DFT results

Na2MnP2O7 (P-1, No. 2), Na-site Ag (AgNa) (5-fold site), 1 in 8 by r2SCAN+rVV10 (remark: doubtful: it includes the strain energy of another functional's geometry) => energy of substitution 3.46 eV
Y9In3N2 (P-3m1, No. 164), In-site Pb (PbIn) (site 2 of 2), 1 in 6 by rev-vdW-DF2 (remark: doubtful: it includes the strain energy of another functional's geometry) => energy of substitution 0.16 eV
CdHg2Zn2Se5 (Imm2), (010) surface, 8.3 Å film by DFT-LDA => surface energy γ 0.39 J m⁻²
MnHgC4N4Se4 (I-4) by HSE (remark: doubtful: the cell isn't fully relaxed) => calculated maximum bandgap in the neighbourhood of the Fermi energy 3.412 eV, calculated HOMO-LUMO energy gap ΔEHL 3.412 eV, largest on-site spin moment 4.258 μ_B